Calculated properties

- orthorhombic copper zinc silicon sulfide: r2SCAN+rVV10 calculated E_g 1.8 eV [measured: band gap = 2.97 eV (wurtz-stannite, 300 K, indirect)]
- GaNb3O9 in Pc, no spin: r²SCAN mean atomic volume 12 Å³ per atom
- silicon-III: Meep, on r2SCAN contrast for dense lines and spaces on the mask 91.3 %, mask-induced best-focus difference between two pitches 14.6 nm
- monoclinic Cu2NiSiO5 in C2/m, No. 12: derived from displacements and Berry phases for the dielectric response (r2SCAN+U) average polar-mode frequency ⟨ω⟩ 216 cm⁻¹
- Tl2SiSe3 in P-1: AMSET without the carriers' screening of phonons (r2SCAN's bands fitted to HSE06's, with spin-orbit coupling) polar optical phonon (POP) fraction of intrinsic electron scattering at 600 K 92 %, n-type power factor anisotropy at 600 K (AMSET, best-axis peak over worst-axis value at the same doping) 1.9, n-type PF_max at 600 K (AMSET, best axis) 8.9 μW/(cm K²), electrical conductivity at an electron concentration of 10¹⁹ cm⁻³ and 600 K (AMSET) 9 S/cm, electron drift mobility μ computed using AMSET at a carrier density of 10¹⁹ cm⁻³ and 600 K 5 cm²/Vs
- Ho3Ni6Ga2 in Im-3m: r²SCAN E_form -0.6 eV/atom
- tetragonal HgSb2 in I4122, No. 98, (411)-oriented surface: r2SCAN+rVV10 surface energy 0.4 J/m^2
- monoclinic Ga2Te2Se in Cc, No. 9: r2SCAN+rVV10 shear modulus 19 GPa, Young's modulus 48 GPa
- orthorhombic barium digermanate in Cmce, No. 64: strained cells' stresses (r2SCAN) longitudinal modulus M passed to AMSET 197 GPa
- orthorhombic La3IrSn in Pnma, No. 62: r²SCAN shear modulus 22 GPa, Young's modulus 58 GPa
- monoclinic Bi3NbO8 in Pc, No. 7: r2SCAN+rVV10 density ρ 8.38 g/cm3, energy above the convex hull of competing phases 14 meV per atom, cohesive energy of the solid 4.82 eV/atom
- BaUO3 in Pnma: r²SCAN (remark: the magnetic order is undecided) magnetic moment 0.4 μ_B/atom
- rhombohedral ScCr(BO3)2 in R-3, No. 148: r2SCAN+U MFP above which phonons contribute half of κ_L at 300 K from the Boltzmann transport equation with r²SCAN+U 53.3 nm, four-phonon scattering fraction for heat-carrying modes at 300 K from the Boltzmann transport equation with r2SCAN+U 3.2 %
- hexagonal Ni2HfSb in P63/mmc, No. 194: r²SCAN bulk modulus B 165 GPa
- rhombohedral Ba3ZnO4 in R-3c, No. 167, temperature: 900, bands: hse06, carriers: holes, doping: 19: AMSET without the carriers' screening of phonons (r2SCAN's bands fitted to HSE06's, with spin-orbit coupling) p-type carrier mobility at 900 K computed with AMSET 0.0 cm²/Vs, hole drift mobility along the second-best axis at T = 900 K from AMSET 1 cm²/Vs, polar optical phonon (POP) fraction of intrinsic hole scattering at 900 K 98 %, polar optical phonon scattering rate of holes in the pure crystal at 900 K 1573.7 per ps, hole drift mobility μ computed using AMSET at a carrier density of 10¹⁹ cm⁻³ and 900 K 0.0 cm²/Vs, p-type conductivity at p = 10¹⁹ cm⁻³ and 900 K (AMSET) 1 S/cm
- orthorhombic Ag2GeTeS2 in Imm2, No. 44: r2SCAN+rVV10 magnetic moment 0.0 μ_B/atom
- tetragonal HgBeTe2 in I-42d, No. 122: Boltzmann equation in r2SCAN+rVV10 relative coherence contribution to the lattice thermal conductivity at 300 K (BTE, r2SCAN) 5.22 %, lattice thermal conductivity anisotropy ratio κ_max/κ_min at 300 K (BTE, r2SCAN) 1.12, lowest directional κ_L at 300 K (r2SCAN, phonon BTE) 1.57 W/m·K, mean relative spectral width of the phonon modes at 300 K from Boltzmann transport theory at the r²SCAN level 2.41 %, orientation-averaged phonon thermal conductivity at 300 K from r²SCAN Boltzmann transport calculations 1.69 W/m·K
- sillimanite (Al2SiO5) in Pnma: r2SCAN+rVV10 E_form -3.2 eV/atom [measured: formation enthalpy = -2587.8 kJ/mol (sillimanite, 298 K)]
- monoclinic AsS2 in C2, No. 5: HSE calculated E_g 2.7 eV
- monoclinic Cu2ZnSnTe2Se2 in C2, No. 5: r²SCAN phonon mean free path at which the normalized cumulative κ_L reaches 0.5 (BTE with r2SCAN, T = 300 K) 116.8 nm, four-phonon scattering rate of heat-carrying phonons normalized to their total rate at 300 K (Boltzmann equation, r2SCAN functional) 13.8 %
- tetragonal ZrCo2Si2 in I4/mmm, No. 139: r²SCAN E_form -0.7 eV/atom
- alpha-strontium metasilicate in C2/c, No. 15, gap: HSE06, wavelength: 589, thickness: 500: r2SCAN with independent particles and HSE06's gap spread in the absorption edge across light polarizations 0.24 eV, optical absorption coefficient α at 589 nm 0.00 per μm, photovoltaic efficiency limit for an absorber thickness of 500 nm 0.0 %, ε_∞ (IPA) 2.58, Abbe no. 70.2
- tetragonal AgCuAl2S4 in I-4, No. 82, temperature: 600, bands: hse06, carriers: holes, doping: 19: phonons at Γ and the response to a field (r2SCAN) static permittivity entered in the AMSET transport calculation 7.8, effective energy of the polar optical phonons 49 meV
- monoclinic Cs6GaSb3 in P21/m, No. 11: r²SCAN shear modulus 8 GPa, Young's modulus 19 GPa